r²SCAN gives Sn2GeSeTe2 (P3m1) a computed Eg of 0.48 eV.
HSE06@PBE gives AlGaN₂ (P3m1, no. 156) a computed Eg of 3.97 eV.